Calculated properties

We ran HSE06 on $\mathrm{Vac_{C}}$-mediated $\mathrm{B_{C}}$ diffusion in cubic diamond (carbon) (path: the lowest for long-range travel, charge -1) (remark: the same calculation in r2SCAN missed its lab check) and found that its migration volume (positive if pressure raises the barrier) is -0.5 Å^3, its strain derivative of the migration barrier for biaxial strain in the (001) plane (tensile positive), minimum over orientations is -1 meV/%, its dE_m/dε for in-plane biaxial strain, (001) plane (ε > 0 in tension, max. over orientations) is 76 meV/%, its (∂E$_m$/∂ε)_min over orientations, uniaxial stress along [110], tension positive is -155 meV/% and its largest (most positive) strain coefficient of the migration energy among orientations, under uniaxial tension along [110] is 230 meV/%. When carbon hopping between interstitial positions in monoclinic hafnium(IV) oxide (path: the lowest for long-range travel within one plane, charge -2) is calculated with PBEsol (remark: a rival form or path lies close; not checked against measurements), the migration volume (positive if pressure raises the barrier) is 1.0 Å^3, the rate of change of the diffusion barrier with equibiaxial tensile strain in the (001) plane is 50 meV/% and the dE_m/dε (uniaxial stress ∥ [100], tensile ε > 0) is 57 meV/%. When calcium hopping between interstitial positions in zincblende carborundum (path: the lowest for long-range travel, charge +2) is calculated with HSE06 (remark: a rival form or path lies close; not checked against measurements), the migration volume (positive if pressure raises the barrier) is 0.7 Å^3, the strain derivative of the migration barrier for biaxial strain in the (001) plane (tensile positive), minimum over orientations is -14 meV/%, the dE_m/dε for in-plane biaxial strain, (001) plane (ε > 0 in tension, max. over orientations) is -12 meV/%, the (∂E$_m$/∂ε)_min over orientations, uniaxial stress along [110], tension positive is -122 meV/% and the largest (most positive) strain coefficient of the migration energy among orientations, under uniaxial tension along [110] is 109 meV/%. When $\mathrm{Vac_{O}}$-mediated $\mathrm{F_{O}}$ diffusion in monoclinic gallium sesquioxide (path: the lowest for long-range travel along one line, charge +3) is calculated with HSE06 (remark: the pair may not be bound; a rival form or path lies close; not checked against measurements), the migration volume (positive if pressure raises the barrier) is -2.9 Å^3, the rate of change of the diffusion barrier with equibiaxial tensile strain in the (001) plane is 88 meV/% and the dE_m/dε (uniaxial stress ∥ [100], tensile ε > 0) is 118 meV/%. When copper hopping between interstitial positions in monoclinic zirconium(IV) oxide (path: the lowest for long-range travel, charge +2) is calculated with r2SCAN (remark: a rival form or path lies close; not checked against measurements), the migration volume (positive if pressure raises the barrier) is 5.4 Å^3. We ran HSE06 on In migration by the interstitial mechanism in diamond cubic Si (space group Fd-3m) (path: the lowest for long-range travel, charge +1) (remark: a rival form or path lies close; the same calculation in r2SCAN missed its lab check) and found that its migration volume (positive if pressure raises the barrier) is 1.8 Å^3, its strain derivative of the migration barrier for biaxial strain in the (001) plane (tensile positive), minimum over orientations is -30 meV/%, its dE_m/dε for in-plane biaxial strain, (001) plane (ε > 0 in tension, max. over orientations) is 19 meV/%, its (∂E$_m$/∂ε)_min over orientations, uniaxial stress along [110], tension positive is -56 meV/% and its largest (most positive) strain coefficient of the migration energy among orientations, under uniaxial tension along [110] is 73 meV/%. We ran PBEsol on Pt migration by the interstitial mechanism in HfZrO4 (space group Pc) (an ordered alloy, path: the lowest for long-range travel along one line, charge 0) (remark: a rival form or path lies close; not checked against measurements) and found that its migration volume (positive if pressure raises the barrier) is -0.2 Å^3, its rate of change of the diffusion barrier with equibiaxial tensile strain in the (001) plane is -100 meV/% and its dE_m/dε (uniaxial stress ∥ [100], tensile ε > 0) is -82 meV/%. When $\mathrm{Vac_{Ta}}$-mediated $\mathrm{Ru_{Ta}}$ diffusion in Ta (elemental tantalum) (space group Im-3m) (path: the lowest for long-range travel) is calculated with r2SCAN (remark: the same calculation in PBEsol missed its lab check), the migration volume (positive if pressure raises the barrier) is 1.7 Å^3, the strain derivative of the migration barrier for biaxial strain in the (110) plane (tensile positive), minimum over orientations is -33 meV/%, the dE_m/dε for in-plane biaxial strain, (110) plane (ε > 0 in tension, max. over orientations) is -7 meV/% and the dE_m/dε (uniaxial stress ∥ [100], tensile ε > 0) is -5 meV/%.